Calculated properties

r²SCAN run on Al9Co2Y3 in Immm, neutral interstitial C, relative to the pure elements, supercell of 28 atoms finished: formation energy = 0.13 eV
r²SCAN run on GaBaNaF6 in P312, neutral interstitial H, relative to the pure elements, supercell of 27 atoms finished: formation energy = 2.31 eV
r²SCAN run on GaCo2Fe in P4/mmm, neutral Ga vacancy, relative to the pure elements, supercell of 32 atoms finished: formation energy = 3.15 eV
PBEsol run on Cu2AgMg in I-4m2, neutral Cu vacancy (site 2 of 2), relative to the pure elements, supercell of 32 atoms finished: formation energy = 0.66 eV
PBEsol run on Ga5AlAs6 in P31m, neutral Ga-on-As antisite (site 2 of 3), 36-atom cell, from the pure elements finished: formation energy = 2.14 eV
HSE06 run on Hf2PdNiSi4 in Pm, neutral Pd-on-Si antisite (site 3 of 4), 32-atom cell, from the pure elements (remark: doubtful: it includes the strain energy of another functional's geometry) finished: formation energy = 0.16 eV
PBEsol run on AlAu2 in Cmc21, neutral Au vacancy (9-fold site), Al-rich environment, 36 atoms per supercell finished: formation energy = 0.42 eV
PBEsol run on Sc7Ge2Te2 in Imm2, neutral Te vacancy (7-fold site), relative to the pure elements, supercell of 33 atoms finished: formation energy = 3.71 eV
r²SCAN run on ZrIn2Ga in P4/mmm, neutral In vacancy, 32-atom cell, from the pure elements finished: formation energy = 0.58 eV
PBEsol run on AuRbC2 in P4/mmm, neutral Rb interstitial, relative to the pure elements, supercell of 32 atoms finished: formation energy = -0.19 eV
PET-OMAD-S (machine-learned potential) run on Pt3B in P2221, neutral interstitial H, Pt-rich environment, 32 atoms per supercell finished: formation energy = -0.01 eV
PBEsol run on TiPbO3 in P21/m, neutral O vacancy (1-fold site), relative to the pure elements, supercell of 30 atoms (remark: doubtful: it relaxed to a cell whose proportions differ from the given one's by over 8%) finished: formation energy = 4.79 eV